Computed values

According to one-shot HSE06 on r2SCAN+rVV10 orbitals and geometries, a free-standing (011) film of 5 cation layers cut from polar orthorhombic (Pmn21) HfO2 (indexed on a 3.4 × 5.1 × 3.8 Å cell, with 2 × (O replaced by 2 F) on each face per 43 Å² cell, faces named by its polarization as cut) (remark: not checked against measurements) has a relative energy of the parent bulk polymorph, referenced to bulk monoclinic P21/c of 136.2 meV per cation.